First-principles data

gaseous Zr(CH2tBu)Cl3⁺, doublet, rearranged, cation of: trichloro(neopentyl)zirconium
functional: ωB97X-D3(BJ)
Hirshfeld charge on the Zr atom: 0.64 e
Hirshfeld charge on each Cl atom: -0.09 e
Hirshfeld spin population on the Zr atom: 0.15
lowest Hirshfeld spin population on one Cl atom: 0.01
highest Hirshfeld spin population on one Cl atom: 0.03

one Zr atom on suspended graphene containing a single C vacancy
functional: HSE06+rVV10 on r2SCAN+rVV10 geometries
remark: the same calculation in r2SCAN+rVV10 missed its lab check
binding energy (at its deepest site, against the free atom, positive if bound): 8.79 eV
energy relative to the free atom (at the transition state for passing through): -3.60 eV
energy relative to an adatom on the pristine sheet (at its deepest site): -6.78 eV
energy relative to an adatom on the pristine sheet (at the transition state for passing through): -1.60 eV

TiN(111), with a full layer of O in the places of the next N, and H on one O in three, carrying the product of O-H* + RuCp2 → O-Ru(C5H5)* + CpH, H2 adsorbed, 0.93 nm² surface unit cell
functional: r2SCAN+rVV10
remark: not checked against measurements
molecular adsorption energy (negative if bound): -0.11 eV

aqueous [SiO(C6H4O2)(OH)2]²⁻, tetrahedral, singlet, ligand bound by 1 phenolic O; ligand, in any protonation state: catecholate
functional: B3LYP-D4/C-PCM with no outer waters
O-H bond length of the most positive H: 0.968 Å
zero-point energy: 311.0 kJ/mol
coordination number of Si: 4

180° DW on (100) in o-ZrO2 (Pca21), tetragonal pattern preserved, polar layers shifted by one half of the cell, strained +1% biaxially across the polar axis
functional: HSE06 on r2SCAN+rVV10 geometries
remark: not checked against measurements
calculated band gap (of a single domain, on the supercell's k-mesh): 5.52 eV
calculated band gap (with the walls, on the supercell's k-mesh): 5.52 eV
valence band edge relative to a single domain's: -0.02 eV
conduction band edge relative to a single domain's: -0.01 eV

second transition state in the aqueous oxidation of the Si-Si bond of Si(SiH3)(OH)2-SiH3 (a cluster model of silicon) by H2O2 with H3O⁺, 3 further explicit waters, etchant at 1 mol/L, its parts already together, multistep oxidation; at this point: Si-O forms, Si-Si breaks, O-O breaks and 3 H transfers
functional: B3LYP-D4/C-PCM
Si-Si distance (bond to the leaving group): 2.453 Å
magnitude of the imaginary frequency: 320 cm-1

hydroxylated monoclinic HfO2 (-111) facet with 2.3 terminal OH and 2.3 μ-OH groups per nm², Al atom (bonded to O and 2 C, and to 2 O of the surface) of intact adsorbed AlMe2(OiPr), adsorption density 0.76 nm⁻²
functional: r2SCAN+rVV10
bond length Al-O: 1.88 Å
shortest bond length Al-C: 2.01 Å
longest bond length Al-C: 2.08 Å
shortest bond length Al-O (to the surface): 1.88 Å
longest bond length Al-O (to the surface): 1.97 Å
height above the adsorbate-free surface's top heavy atom: 0.6 Å

sp²-hybridized amorphous BN, one Ne atom, lowest-energy interstitial site of one cell, centre 3.11 Å from the nearest pristine host atom, shortest contact with the host Ne···B 3.11 Å, static configuration
functional: r2SCAN+rVV10
remark: the glass is a bond-switching model
Bader charge of Ne: -0.02 e
largest displacement of an atom of the glass: 0.00 Å
strain energy of the glass: 0.00 eV